Computed values

formula	case	method	remark	O 1s core-level shift (CLS) from the mean O binding energy in the pristine film [eV]
amorphous InGaZnO4	O atom (neighbours Ga at 1.87 Å (which has 4 O), Zn at 1.94 Å (5 O), Zn at 2.07 Å (4 O)), defect-free, quenched sample 5	LAK ΔSCF on r2SCAN geometries	not checked against measurements; a learned potential made the glass	-0.75